When NbTe3 (Cmcm) (scheme: MBD-FI, parts: layers) is calculated with HSE06+TS (on r²SCAN+D4's structures), the exfoliation energy from HSE06 with the Tkatchenko–Scheffler correction is 35.0 meV Å⁻².